crystal, space group, functional, formation energy from the elements [eV per atom]
zinc beryllium oxide (ZnBe31O32), "P3m1, No. 156", r²SCAN, -2.92
Sr4HgCdSn2, R-3m, r²SCAN, -0.68
scandium tin sulfide (ScSnS3), "P3_112, No. 151", r²SCAN, -1.29
cadmium beryllium telluride (CdBe3Te4), "I-42m, No. 121", HSE, -0.48
intermetallic KBe2Bi2, "I4/mmm, No. 139", r²SCAN, -0.03
cesium nickel telluride (Cs2NiTe2), "Pbam, No. 55", r²SCAN+rVV10, -0.85
bismuth magnesium scandium sulfide (BiMg2Sc3S8), "R-3m, No. 166", r²SCAN, -1.72
intermetallic Hg2In3, "I4/mmm, No. 139", r²SCAN, 0.02